{"formula": "cubic PdAs3", "sg": "Im-3, #204", "xc": "anisotropic Eliashberg theory in r2SCAN", "superconducting temperature by anisotropic Eliashberg theory in r2SCAN, with any correction for spin-orbit coupling [K]": 4.5}